Computed values

According to r²SCAN, substitutional Cu on the In site at the In-core 30° Shockley partial in indium phosphide InP [F$\bar{4}$3m] (Burgers vector 1/6⟨112⟩, line along ⟨110⟩, glide plane (111), core structure: glide set, with its core atoms paired along the line, one defect per 16.7 Å of line) (remark: not checked against measurements) has a Fermi level above the bulk VBM at which the defect in the bulk changes between charge states 0 and -1 of 0.20 eV and a Fermi level above the bulk VBM at which the defect in the bulk changes between charge states -1 and -2 of 0.51 eV.

According to r²SCAN, In substituting for Si at an a-type threading edge dislocation (TED) in CSi [P6$_3$mc] (polytype 4H, 1/3⟨11-20⟩(1$\bar{1}$00) slip system, ξ = [0001], minimum-energy core among those found, linear defect density of 1 per 10.1 Å) (remark: not checked against measurements) has a Fermi level above the bulk VBM at which the defect at the core changes between charge states 0 and -1 of 1.02 eV and a Fermi level above the bulk VBM at which the defect in the bulk changes between charge states 0 and -1 of 0.19 eV.